According to DFT (r2SCAN), the (213̄0) facet of hexagonal Cu₃GaNb₂ in P6₃/mmc has a specific surface energy of 2.1 J/m^2. At the DFT (r2SCAN) level, the (103) surface of Zr4CuGe in I422 shows a specific surface energy of 1.9 J/m^2. According to r²SCAN+rVV10, the (210) facet of tetragonal La₂PbTe in P4/mmm has a specific surface energy of 0.9 J/m^2. At the DFT (r2SCAN) level, the (411) facet of cubic Mo₇W in Im3̄m shows a specific surface energy of 3.5 J/m^2. At the DFT (r2SCAN) level, the (221) facet of cubic AlTb₃ in Pm3̄m shows a specific surface energy of 1.1 J/m^2. According to DFT (r2SCAN), the (212) facet of tetragonal GaPt in P4/mmm (remark: perhaps lowered by a distortion) has a specific surface energy of 0.6 J/m^2. According to DFT (r2SCAN), the (123) surface of NaCu7P8N16 in I-4 (remark: may be polar) has a specific surface energy of 1.6 J/m^2. According to r²SCAN+rVV10, the (001) facet of monoclinic Ir₂O₆Sn in C2/m (remark: may be polar) has a specific surface energy of 1.4 J/m^2. At the DFT (r2SCAN) level, the (010) facet of monoclinic LaS₃Sb in P2₁/c shows a specific surface energy of 0.3 J/m^2. According to DFT (r2SCAN), the (111) surface of ZrNi4Pd in F-43m has a specific surface energy of 2.3 J/m^2. According to DFT (r2SCAN), the (110) surface of MgIn2GeN4 in Pc (remark: may be polar) has a specific surface energy of 1.6 J/m^2. At the r²SCAN+rVV10 level, the (011) facet of orthorhombic K₃NaSe₂ in Ibam shows a specific surface energy of 0.4 J/m^2. At the DFT (r2SCAN) level, the (118) facet of tetragonal As₂Ba₂O₂Zn₃ in I4/mmm shows a specific surface energy of 0.7 J/m^2. At the DFT (r2SCAN) level, the (021) facet of triclinic Al₄W₁₁ in P1̄ shows a specific surface energy of 3.0 J/m^2. According to DFT-PBEsol, the (001) facet of tetragonal Si₂Th in I4₁/amd has a specific surface energy of 1.2 J/m^2. According to DFT (r2SCAN), the (201) facet of monoclinic HgO₄Y₂ in C2/m has a specific surface energy of 0.7 J/m^2. At the DFT (r2SCAN) level, the (20-1) surface of Hf2NiGa3 in Cm (no spin) shows a specific surface energy of 1.7 J/m^2. At the DFT (r2SCAN) level, the (110) facet of tetragonal Al₄C₄Th in I4/m shows a specific surface energy of 1.8 J/m^2. According to DFT (r2SCAN), the (101) facet of tetragonal Ag₁₆CdGe₈Mg₇O₃₂ in I4̄ has a specific surface energy of 0.8 J/m^2. At the DFT (r2SCAN) level, the (131) facet of orthorhombic GaGeHf in Cmcm shows a specific surface energy of 1.4 J/m^2. At the DFT (r2SCAN) level, the (112̄0) facet of O₄SiZn₂-I shows a specific surface energy of 1.1 J/m^2. At the DFT (r2SCAN) level, the (110) facet of triclinic O₁₆SiZr₇ in P1 shows a specific surface energy of 1.3 J/m^2. According to r²SCAN+rVV10, the (100) facet of monoclinic Ba₁₉Ga₉N₉ in C2/m has a specific surface energy of 0.5 J/m^2. According to DFT (r2SCAN), the (10-1) surface of Mg5ZnO6 in C2/m has a specific surface energy of 1.0 J/m^2.